crystal  symmetry  method  result
LiAlTe2  I-42d  HSE06 hybrid DFT  calculated VBM–CBM gap 3.08 eV
Ca7Tl2AlO2  Amm2  vdW-DF-cx  formation energy -1.28 eV atom⁻¹
orthorhombic InAlSeS2  Cmc2_1, no. 36  G₀W₀@r2SCAN  onset energy of fast electron-initiated impact ionization (G0W0) 7 eV; calculated G0W0 band gap used for the impact ionization rates 3.23 eV; fast impact ionisation onset E_onset for holes (G₀W₀) 4.1 eV; G0W0 quasiparticle lifetime of electrons 15 eV above the conduction band minimum 0.67 fs
Li2ThTe3  C2/m  r2SCANh  net magnetic moment μ 0.00 μ_B/atom